Calculated properties

| crystal | case | functional | remark | ⁷¹Ga quadrupole coupling C_Q (eQV_zz/h) [MHz] |
|---|---|---|---|---|
| glassy InGaZnO4 | Ga atom (bonded to 4 O; 3.83 Å from the defect) at an O vacancy (charge +2; the missing O was bonded to 2 Ga and 1 Zn; nearest metals Ga at 2.3 Å, Zn at 2.6 Å, Ga at 3.0 Å, Ga at 3.4 Å and Zn at 3.4 Å) | HSE06 on r²SCAN geometries | such values missed their lab check; a learned potential made the glass | 12.7 |
| amorphous Ga2O3 | Ga atom (bonded to 4 O; to 5 O without the defect; 2.65 Å from the defect) at interstitial H (charge +1; as a hydroxyl; nearest metals Ga at 2.4 Å, Ga at 2.6 Å, Ga at 2.6 Å, Ga at 3.1 Å and Ga at 3.4 Å) | LAK on r²SCAN geometries | such values missed their lab check; a learned potential made the glass; includes a lasting rearrangement of the glass | -18.3 |